Simulation summary

In2SnF6 (Fm-3m) by DFT (PBEsol) -> formation energy -2.1 eV per atom
ScPt5In2 (I4/mmm) by DFT (PBEsol) -> formation energy -0.7 eV per atom
orthorhombic La2CuO4 by WC (remark: doubtful: it includes the strain energy of another functional's geometry) -> formation energy -2.7 eV per atom
La2Sc4Bi2S (Cm) by r2SCAN meta-GGA -> formation energy -0.9 eV per atom
WRuCoSi3 (Pmm2) by DFT (PBEsol) -> formation energy -0.3 eV per atom
Hf4MgN2Te (P-6m2) by LAK (remark: doubtful: it includes the strain energy of another functional's geometry) -> formation energy -0.9 eV per atom
ErLi2Au3 (P4/mmm) by r2SCAN meta-GGA (remark: not the ground state) -> formation energy -0.7 eV per atom
413 MAX phase Ti4AlN3 by BLYP (remark: doubtful: it includes the strain energy of another functional's geometry) -> formation energy -1.6 eV per atom
Pt3Cu2 (R-3m) by r2SCAN meta-GGA -> formation energy -0.1 eV per atom
MnNiAl2 (P4/mmm) by DFT-LDA (remark: doubtful: it includes the strain energy of another functional's geometry) -> formation energy -0.4 eV per atom
NiCu6Al (P4/mmm) by r2SCAN+rVV10 -> formation energy -0.1 eV per atom
CsIF6 (R-3m) by DFT (PBEsol) -> formation energy -2.0 eV per atom